DFT results

[r2SCAN ΔSCF on r2SCAN+rVV10 geometries] aminated monoclinic HfO2(001), with 3.8 bridging NH2 and 3.8 bridging OH per nm², F atom (in F2N; bonded to N; F-N 1.39 Å) of reacted NF3 (split into F2N (on N) and F (on Hf)), coverage 0.95 per nm² (remark: not checked against measurements; the surface is metastable, as it has a lower form; other products may be lower; less sure, as electrons probably drifted into a level that the hole pulls down): core-level F 1s binding-energy shift (relative to F bonded to N in gaseous NF3) = -2.54 eV, final-state (screening) part of the F 1s shift (relative to F bonded to N in gaseous NF3) = -1.59 eV